Simulation summary

According to DFT-r2SCAN, a-In-Ge-O (In:Ge = 5:1) containing an H_i defect (q = +1, O–H group with O–In = 2.20, 2.26, 2.31 Å and H···O = 1.69 Å to the next O) (remark: a learned potential made the glass; this method's wavenumbers just missed their lab check) has a harmonic vibrational frequency of the O-H stretch of 3220 cm⁻¹, an O–H distance of 0.990 Å and a Bader charge on H of 0.61 e.